alpha-zinc phosphide (space group #137)
functional: DFT (r2SCAN)
computed least direct gap: 0.68 eV
experiment: band gap 1.5 eV

CuO (space group P-1)
functional: r2SCAN+U
computed least direct gap: 1.57 eV

monoclinic NO2B2F7 (space group #5)
functional: hybrid DFT (HSE06)
computed least direct gap: 6.09 eV

Ba2InUS6 (space group P21/c)
functional: r2SCANh
computed least direct gap: 2.18 eV
density: 5.17 g/cm³
energy above competing phases: 12 meV/atom